Simulation summary

r²SCAN predicts that NaGeTeO5 in #15 has a CIE L* of 35, a CIE 1976 a* coordinate of 1, a b* value of -11 and a CIELAB chroma of 11. r2SCAN+rVV10 predicts that Tl2MgHgI6 in #146 has a theoretical band gap Eg of 1.63 eV. r²SCAN predicts that SrAgAu2Al in I-4m2 has a bulk modulus of 76 GPa. r²SCAN gives HfTi2ZnN in P4/mmm a magnetization of 0.14 T and a spin polarization at the Fermi level of 9 %.